gaseous Ti(NEt2)4⁻, doublet, anion of: tetrakis(diethylamido)titanium / ωB97X-D3(BJ) / shortest center-to-ligand Ti-N distance 1.998 Å / maximum Ti–N distance (central atom to ligand) 2.012 Å / smallest N–Ti–N bond angle 104 degrees / largest N–Ti–N bond angle 116 degrees